Computed values

hexagonal cadmium sulfide, interstitial silicon / r2SCAN+rVV10 / shortest Si–S bond length, q = +2 2.37 Å / shortest Si–S bond length, q = +1 2.22 Å / shortest Si–S bond length, q = 0 2.24 Å